DFT-r2SCAN run on rhombohedral TiTaB₂ [R-3m, no. 166], using the TiTaC₂ cell parameters finished: density of electronic states g(E) within roughly 0.2 eV on either side of the Fermi level = 0.294 states/eV per atom, mean magnitude of the group velocity on the Fermi surface = 8.011 10⁵ m/s
DFT-PBEsol run on hexagonal calcium metal [P6₃/mmc, no. 194] finished: density of electronic states g(E) within roughly 0.2 eV on either side of the Fermi level = 1.297 states/eV per atom, mean magnitude of the group velocity on the Fermi surface = 2.905 10⁵ m/s
DFT (LDA) run on α-cesium trichlorochromate(II) [P6₃/mmc, no. 194], spin-polarized, FM finished: density of electronic states g(E) within roughly 0.2 eV on either side of the Fermi level = 0.638 states/eV per atom, spin polarization near EF = 100 %, max. atomic spin moment ms = 3.647 Bohr magnetons; vs experiment: CsCrCl3 (phase not stated): ordered moment = 3.2 μB (for Cr, neutron diffraction)
DFT-PBE run on orthorhombic GeSiCSn [Pmm2, no. 25] finished: density of electronic states g(E) within roughly 0.2 eV on either side of the Fermi level = 0.290 states/eV per atom, mean magnitude of the group velocity on the Fermi surface = 7.860 10⁵ m/s
PBE+D3 run on SnGe9 [Imm2], at 4 GPa finished: density of electronic states g(E) within roughly 0.2 eV on either side of the Fermi level = 0.020 states/eV per atom
DFT-PBEsol run on monoclinic Mo₂Ni₃Ag₃ [Pm, no. 6] finished: density of electronic states g(E) within roughly 0.2 eV on either side of the Fermi level = 0.841 states/eV per atom
WC run on orthorhombic WGeSi [Cmcm, no. 63], +1.6% [100] uniaxial strain (remark: doubtful) finished: density of electronic states g(E) within roughly 0.2 eV on either side of the Fermi level = 0.148 states/eV per atom
PBEsol+D3(BJ) run on tetragonal InAuP₂ [P-4m2, no. 115] finished: density of electronic states g(E) within roughly 0.2 eV on either side of the Fermi level = 0.220 states/eV per atom, mean magnitude of the group velocity on the Fermi surface = 6.257 10⁵ m/s
revPBE run on cubic stannous telluride [Fm-3m, no. 225], using the GeTe cell parameters (remark: doubtful) finished: density of electronic states g(E) within roughly 0.2 eV on either side of the Fermi level = 0.116 states/eV per atom
DFT-PBE run on tetragonal Fe₅Pt₃Ni₂ [P4/mmm, no. 123] finished: density of electronic states g(E) within roughly 0.2 eV on either side of the Fermi level = 0.711 states/eV per atom, spin polarization near EF = -47.55 %, max. atomic spin moment ms = 2.783 Bohr magnetons
DFT-PBE run on orthorhombic Sn₂AsBr [Amm2, no. 38], at p = 2 GPa (remark: doubtful) finished: density of electronic states g(E) within roughly 0.2 eV on either side of the Fermi level = 0.144 states/eV per atom
rSCAN run on cubic NiTi₂ [Fm-3m, no. 225] finished: density of electronic states g(E) within roughly 0.2 eV on either side of the Fermi level = 1.590 states/eV per atom, mean magnitude of the group velocity on the Fermi surface = 2.118 10⁵ m/s
RPBE run on hexagonal AgCu₂Co [P-6m2, no. 187], using the AgCu₂Al cell parameters finished: density of electronic states g(E) within roughly 0.2 eV on either side of the Fermi level = 0.735 states/eV per atom, mean magnitude of the group velocity on the Fermi surface = 3.947 10⁵ m/s, spin polarization near EF = -55.35 %, max. atomic spin moment ms = 1.700 Bohr magnetons
WC run on tetragonal SrMoO₂S [P4/mmm, no. 123] finished: density of electronic states g(E) within roughly 0.2 eV on either side of the Fermi level = 0.498 states/eV per atom
DFT-PBE run on B2 IrAl, at p = 6 GPa (remark: doubtful) finished: density of electronic states g(E) within roughly 0.2 eV on either side of the Fermi level = 0.265 states/eV per atom, mean magnitude of the group velocity on the Fermi surface = 4.584 10⁵ m/s
DFT-PBEsol run on hexagonal Ru₂Pt [P-62m, no. 189] finished: density of electronic states g(E) within roughly 0.2 eV on either side of the Fermi level = 1.135 states/eV per atom, directionally averaged bare plasma frequency = 5.612 eV, intraband plasma frequency ωp (E ∥ ab) = 5.325 eV, free-carrier plasma energy in the c direction = 6.146 eV, orientation-averaged ρλ product = 6.306 10⁻¹⁶ Ω m², product of resistivity and electron mean free path in the ab plane = 7.697 10⁻¹⁶ Ω m²